Crystal  Space group  System  Theory  Remark  Strain energy [meV atom⁻¹]
Mo2SeS3  P3m1  +1.6% biaxial strain in the (0001) plane, other dimensions held  LDA  doubtful: it includes the strain energy of another functional's geometry  19.96